Simulation summary

BaTa<sub>2</sub>S<sub>6</sub> (space group C2/m), +2% equibiaxial strain in (100), other strain components zero
functional: PBEsol
conduction-band effective mass: 0.81 m₀

CI<sub>3</sub>F<sub>3</sub>Ge (space group C2/m)
functional: rVV10
conduction-band effective mass: 1.06 m₀

Ba<sub>2</sub>ZrS<sub>2</sub>Te<sub>2</sub> (space group I4/mmm)
functional: r²SCAN
remark: doubtful: the gap is so narrow that the bands may be inverted
conduction-band effective mass: 0.30 m₀

corundum-type Mg<sub>4</sub>Ta<sub>2</sub>O<sub>9</sub>, (0001) plane strained biaxially by -0.75%
functional: PBEsol
conduction-band effective mass: 1.23 m₀